According to r2SCAN on HSE06 geometries, a pair made of calcium on the gallium site and fluorine on the nitrogen site (Ca(Ga)–F(N)) in GaN (gallium(III) nitride) (charge 0, spin 1/2, about C1 symmetry, nucleus: Ca with 1 F at 2.18 Å and 3 N at 2.21 to 2.24 Å, part of the defect, 3.12 Å from the atom with the most spin) (remark: this charge is never the stable one; the isotropic part lacks core polarization) has an isotropic ⁴³Ca hyperfine coupling a of -22.1 MHz and an axial ⁴³Ca hyperfine coupling b (A∥ = a + 2b) of -3.20 MHz.